Formula; Symmetry; Theory; Result
MnFe3Ir12; P4/mmm, tetragonal; r²SCAN; net magnetic moment μ 0.0 Bohr magnetons per atom
Y12Pd5In; Immm; r²SCAN; "per-atom electron population of the occupied Y(4d) states 2.0; occupied Y 4d band center relative to the Fermi level -1.55 eV; per-atom electron population of the occupied Pd(4d) states 9.2; occupied Pd 4d band center relative to the Fermi level -3.67 eV; per-atom electron population of the occupied In(5s) states 1.2; occupied In 5s band center relative to the Fermi level -5.67 eV"
KEr2CuSe4; Cmcm, orthorhombic; r²SCAN; "principal component of the electric field gradient at the potassium site 0.65 ×10²¹ V/m²; (Vxx − Vyy)/Vzz at the K site 0.14; K NQCC (absolute value) 0.941 MHz; max. NQR freq. (K) 0.472 MHz; principal component of the electric field gradient at the copper site 2.65 ×10²¹ V/m²; (Vxx − Vyy)/Vzz at the Cu site 0.89"
CaGe3Br8; R-3m, rhombohedral; r²SCAN+rVV10; "hole eff. mass (ab plane) 1.1 m₀; effective mass of holes in the c direction 1.4 m₀"
MoPt9Cu2; P4/mmm, tetragonal; r²SCAN; "molybdenum 4d density of states at the Fermi energy per eV per molybdenum atom 1.43; platinum 5d density of states at the Fermi energy per eV per platinum atom 0.90; copper 3d density of states at the Fermi energy per eV per copper atom 0.38"
Ba2Mg5Sn3; Ibam, orthorhombic; r²SCAN; "principal component of the electric field gradient at the barium site 2.92 ×10²¹ V/m²; (Vxx − Vyy)/Vzz at the Ba site 0.49; Ba NQCC (absolute value) 16.6 MHz; max. NQR freq. (Ba) 8.65 MHz"
Ca4P6N12S; I-43m, cubic; r²SCAN; "principal component of the electric field gradient at the nitrogen site 5.84 ×10²¹ V/m²; (Vxx − Vyy)/Vzz at the N site 0.25; N NQCC (absolute value) 2.89 MHz; max. NQR freq. (N) 2.34 MHz; principal component of the electric field gradient at the sulfur site 0.00 ×10²¹ V/m²"
ZnMnP2O7; P-1, triclinic; r²SCAN+U; compression modulus 130 GPa
TiGa3; I4/mmm, tetragonal; r²SCAN; "per-atom electron population of the occupied Ti(3d) states 3.1; occupied Ti 3d band center relative to the Fermi level -2.01 eV; per-atom electron population of the occupied Ga(4s) states 1.0; occupied Ga 4s band center relative to the Fermi level -6.80 eV; per-atom electron population of the occupied Ga(4p) states 2.1; occupied Ga 4p band center relative to the Fermi level -4.37 eV"
ScPd3; P6_3/mmc, hexagonal; r²SCAN; "ħω_p (intraband, unscreened) 3.64 eV; minimum unscreened plasma energy over polarizations 3.40 eV; energy of the lowest-lying plasmon 9.28 eV; opaque-surface solar absorptance α_sol 45 %; T_vis of a 10 nm film 14 %; spectral width of the hyperbolic regime 0.00 eV"
SrYAu2Ga4; Amm2; r²SCAN; "nearest-neighbour Ga–Ga distance 2.57 Å; minimum Au–Ga interatomic distance 2.74 Å; minimum Sr–Au interatomic distance 3.06 Å; minimum Y–Ga interatomic distance 3.06 Å"
Sr2InSbP; P2_1/m, monoclinic; r²SCAN+rVV10; "strontium 4d density of states at the Fermi energy per eV per strontium atom 0.28; indium 5s density of states at the Fermi energy per eV per indium atom 0.15; indium 5p density of states at the Fermi energy per eV per indium atom 0.52; antimony 5s density of states at the Fermi energy per eV per antimony atom 0.016; antimony 5p density of states at the Fermi energy per eV per antimony atom 0.44; phosphorus 3p density of states at the Fermi energy per eV per phosphorus atom 0.25"